| Formula | Case | Method | Remark | ΔE_seg (free surface) for a solute moving from a bulk Ir substitutional site onto the Ir fracture surface, negative if bound [eV] |
|---|---|---|---|---|
| Ru at the coincidence interface of Ir(111) with two sheets of graphene | one solute atom per 0.83 nm², matched at 13:16 surface cells, rotated by 13.9°, graphene strained by -0.5% and -0.5% | r2SCAN+rVV10 | not checked against measurements; an idealized interface, with no sites tried inside the graphene | -0.11 |